DFT results

1. NaLiH2S2 (C2), As substituting for S, 1 in 8: PBEsol+D3 net spin moment of the cell 1 μB